Li2BaP2O7 (No. 15) by r2SCAN → mean Bader basin volume V_Bader of Li 3.1 Å^3, mean Bader basin volume V_Bader of Ba 24.1 Å^3, mean Bader basin volume V_Bader of P 2.8 Å^3, mean Bader basin volume V_Bader of O 16.2 Å^3